formula  system  functional  remark  distance between the attacked and leaving Si atoms [Å]  Si–O_mol distance at the attacked Si [Å]  separation of the migrating hydrogen from the molecule-derived oxygen [Å]  distance between the leaving-group silicon and the transferring hydrogen [Å]
silicon-rich hydrogenated amorphous silicon nitride (SiN:H) with 13% H (modelled as Si52N56H16)  reaction Si-Si + H2O → Si-OH + H-Si of one molecule with one Si-Si bond, at one 2.5 Å bond picked as typical, with the attacked Si bonded to 3 N and 1 Si, and the leaving Si to 3 N and 1 Si at angles of 81°, 109° and 133° to the bond, in the product  r2SCAN+rVV10  the glass is a bond-switching model; the attacked bond doesn't fully break  2.93  1.70  2.14  1.52
a-SiC:H with 42 at.% H (modeled as Si40C44H60)  reaction Si-Si + H2O → Si-OH + H-Si of one molecule with one Si-Si bond, at one 2.31 Å bond picked as typical, with the attacked Si bonded to 1 H, 2 C and 1 Si, and the leaving Si to 2 C and 2 Si at angles of 103°, 113° and 114° to the bond, in the product  r2SCAN+rVV10  the glass is a bond-switching model  3.30  1.65  2.47  1.46